Computed values

HSE06 hybrid DFT gives interstitial Tc in diamond cubic Si in Fd-3m (charge -1, spin 1, about Td symmetry, nucleus: Si with 4 Si at 2.35 to 2.36 Å, 5.93 Å from the atom with the most spin, mean of 12 alike) (remark: sensitive to the k-mesh) a N↑ − N↓ in the atom's Voronoi cell of 0.009 electrons, a net s-electron spin within the atom's projector augmented-wave sphere of 0.001 electrons and an atomic p spin population ρp (PAW sphere) of 0.002 electrons.

r2SCAN on HSE06 geometries predicts that the Nᵢ–Oᵢ pair in 4H-SiC (4H polytype, charge 0, spin 1/2, about Cs symmetry, nucleus: C with 4 Si at 1.84 to 1.93 Å, 3.14 Å from the atom with the most spin, mean of 2 alike) (remark: this charge is never the stable one) has a N↑ − N↓ in the atom's Voronoi cell of 0.043 electrons.

r2SCAN on HSE06 geometries predicts that the Ni(Hf) defect in m-HfO₂ (charge +2, spin 1, about C1 symmetry, nucleus: O with 3 Hf at 2.02 to 2.18 Å, 2.76 Å from the atom with the most spin) (remark: a lower, rearranged state exists) has a N↑ − N↓ in the atom's Voronoi cell of 0.069 electrons.